Simulation summary

With r²SCAN, we obtain for Sr$_2$LaTaO$_6$ (space group P2$_1$/c) a net moment of 0.00 μB per atom.

With r²SCAN, we obtain for TmSc$_3$O$_6$ (space group C2) (remark: 4f moments left out) a net moment of 0.00 μB per atom.

Calculations on Lu$_2$MoO$_5$ (space group C2/m) with r²SCAN (remark: the magnetic order is undecided) yield a net moment of 0.04 μB per atom.

Calculations on Na$_3$TbHfO$_5$ (space group P2$_1$/c) with r²SCAN (remark: 4f moments left out) yield a net moment of 0.00 μB per atom.

Calculations on Ag$_4$CdFe$_2$SnO$_8$ (space group C2/m) with HSE06 yield a net moment of 0.00 μB per atom.

Calculations on MoMnSb2 (space group Pnnm) with r2SCAN+rVV10 yield a net moment of 0.00 μB per atom.

With r²SCAN, we obtain for MgP$_2$ (space group Cmc2$_1$) a net moment of 0.00 μB per atom.

Calculations on Cd$_6$BeCoCr$_{16}$S$_{32}$ (space group P3m1) with HSE06 (remark: the magnetic order is undecided) yield a net moment of 0.80 μB per atom.

With r2SCAN+rVV10, we obtain for Ta2O5(CO2) (space group P21/c) a net moment of 0.00 μB per atom.

Calculations on Sc$_2$IrO$_6$ (space group P$\bar{3}$1m) with r²SCAN (remark: the magnetic order is undecided) yield a net moment of 0.00 μB per atom.

Calculations on FeCoPd14Be16 (space group Fm-3m) with r²SCAN yield a net moment of 0.00 μB per atom.

With r²SCAN, we obtain for BaV$_3$NS$_4$ (space group Pm) (remark: the magnetic order is undecided) a net moment of 0.00 μB per atom.

With r²SCAN, we obtain for MnPd$_4$H (space group Amm2) a net moment of 0.82 μB per atom.

Calculations on MgZnS$_2$ (space group Pna2$_1$) with r2SCANh yield a net moment of 0.00 μB per atom.

With r2SCAN+rVV10, we obtain for Sc$_2$Te$_2$S (space group P2$_1$/m) a net moment of 0.00 μB per atom.

Calculations on Cr$_6$PdGa$_4$ (space group P4/mmm) with r²SCAN (remark: the magnetic order is undecided) yield a net moment of 0.03 μB per atom.